Simulation summary

crystal & functional & remark & result \\
\hline
Pb (111) on top of Sn-terminated 211 MAX-structured Zr2SnC (0001) & r²SCAN+rVV10 & - & work of separation 1.49 J/m²; work of adhesion (at most twice the metal's surface energy) 0.931 J/m²; contact angle 0 degrees; spacing 3.06 Å \\
monoclinic As2Se3 (010) on tetragonal BaHfN2 (001) & r²SCAN+rVV10 & - & work of separation 0.624 J/m²; shortest distance across 3.14 Å; interface dipole 2.08 eV \\
P-62m TaN(10-10) on Pnma SrNbO3(100) & r²SCAN+rVV10 & - & work of separation 2.71 J/m²; shortest distance across 2.04 Å; contact potential 2.51 eV \\
monoclinic Ta2O5 (100)/palmierite-type Ba3P2O8 (0001) heterojunction & r²SCAN+rVV10 with HSE06 band edges & - & valence offset (film less substrate) -3.24 eV; conduction offset (film less substrate) -5.61 eV \\
In0.625Ga0.375As/Al0.3125Ga0.6875As on In0.375Al0.625As(001) & HSE06 + spin-orbit coupling & - & electron barrier from the first layer into the second 0.593 eV; hole barrier from the first layer into the second 0.127 eV; calculated first layer's gap 0.557 eV; calculated second layer's gap 1.28 eV \\
cubic Ar (111) on hexagonal AlN (10-10), fit 4 & r²SCAN+rVV10 & - & work of separation 0.184 J/m²; shortest distance across 3.44 Å; interface dipole -0.373 eV \\
orthorhombic NiSi (001) on orthorhombic BaCl2 (100) & r²SCAN+rVV10 & - & shortest distance across 2.30 Å; interface dipole 0.584 eV \\
rhombohedral SrZrN2 (10-14)/cubic PbS (110) heterojunction & r²SCAN+rVV10 with HSE06 band edges & - & valence offset (film less substrate) -0.289 eV; conduction offset (film less substrate) 0.415 eV \\
cubic CoSi (100)/orthorhombic BaBr2 (100) & r²SCAN+rVV10 with HSE06 band edges & this method failed a lab check: a barrier's change between two metals on one substrate & electron barrier 2.34 eV; hole barrier 2.85 eV \\
bct In (101) on TaN (10-10) [P-62m] & r²SCAN+rVV10 & - & shortest distance across 2.43 Å \\
P63/mmc MoS2(0001) on Pna21 BeSiN2(100) & r²SCAN+rVV10 & - & work of separation 0.450 J/m²; shortest distance across 2.86 Å; interface dipole -0.189 eV \\
rhombohedral RbNdS2 (10-11) on cubic Si (110) & r²SCAN+rVV10 & - & work of separation 0.974 J/m²; shortest distance across 2.22 Å; interface dipole -2.55 eV \\
orthorhombic Sr2PdO3 (001)/monoclinic HfO2 (10-1) heterojunction & r²SCAN+rVV10 with HSE06 band edges & - & valence offset (film less substrate) 1.57 eV; conduction offset (film less substrate) -2.06 eV \\
Ce (001) on top of fluorite-structured CaF2 (111) & r²SCAN+rVV10 with HSE06 band edges & - & electron barrier 2.19 eV \\
I4/mcm CsN3(110) on C2/c VS4(11-1) & r²SCAN+rVV10 & - & work of separation 0.204 J/m²; shortest distance across 3.56 Å; interface dipole -0.862 eV \\
fcc Cu (111) on hexagonal BN (0001), fit 2 & r²SCAN+rVV10 & this method failed a lab check: work of separation & work of separation 0.469 J/m² \\